Computed values

At the r2SCAN level, recoil-free γ-ray resonance absorption by ruthenium-99 in intermetallic FeRuAl2 (I4/mmm) shows a Ru isomer shift relative to Ru metal of -0.29 mm/s, a Ru quadrupole coupling constant of 0.38 mm/s, a Vzz at the Ru nucleus of 4.96 ×10²¹ V/m² and an electric field gradient asymmetry η at the ruthenium nucleus of 0.00.